{"compound": "the reaction SiH2* → SiH* + H* on Si-terminated hexagonal MoSi2(10-11)", "method": "harmonic transition-state theory on RPBE//rev-vdW-DF2", "remark": "no saddle was found on the path", "log10(k_f/s⁻¹) at 200 °C": 13.0, "log10(k_f/s⁻¹) at 300 °C": 13.1, "log10(k_f/s⁻¹) at 400 °C": 13.1, "log10 of the site-normalized backward rate constant in s⁻¹ at unit coverages, 300 °C": 8.6}
{"compound": "amorphous SiO2 with 4.1 OH per nm²", "system": "reaction O-H* + MoCl5 → O-MoCl4* + HCl at a full inhibitor layer of butyl(dimethylamino)dimethylsilane (bound by SiMe2(nBu)(NMe2) + H* → SiC6H15* + C2H7N; 2.1 per nm²), 1.45 nm² cell, gas at 10 Pa", "method": "transition-state theory on optB88-vdW//r2SCAN+rVV10", "remark": "not checked against measurements; from a constrained structure, not a true saddle; one patch of a glass that a learned potential made; the slab has a lower form; with estimated vibrations", "log10 of the net rate per site in s⁻¹ at 250 °C, ignoring competing reactions": -4.6, "log10 of the net rate per site in s⁻¹ at 400 °C, ignoring competing reactions": -3.7, "log10 of the net rate per site in s⁻¹ at 550 °C, ignoring competing reactions": -3.1}
{"compound": "gaseous GaMeI2", "system": "name: diiodo(methyl)gallium", "method": "PBE0-D3(BJ)//ωB97X-D3(BJ)", "remark": "not checked against measurements", "adiabatic ionization energy [eV]": 8.84, "AEA [eV]": 1.46}
{"compound": "aqueous WO2(OH)-OWO2OH + HF reaction (W–O cleavage, WO3 cluster model)", "system": "3 extra explicit H2O, [etchant] = 1 M, incoming ligand coordinates to the metal first", "method": "ωB97M-V/SMD//B3LYP-D4", "remark": "this method missed its lab check; includes the metal's uptake of water; the metal may hold too few waters; forms with a further bridge, which can be much lower, were left out", "relative Gibbs energy of the pre-reactive complex (25 °C, separated reactants as zero) [kJ/mol]": -12.6, "relative free energy of the pre-cleavage intermediate carrying a new non-aqua ligand on the metal (25 °C, sum of isolated reactants set to zero) [kJ/mol]": -51.5, "Gibbs free energy of TS2 (W–O bond cleavage) relative to the separated reactants at 25 °C [kJ/mol]": -4.9, "Gibbs free energy of the product complex relative to the separated reactants at 25 °C [kJ/mol]": -7.2}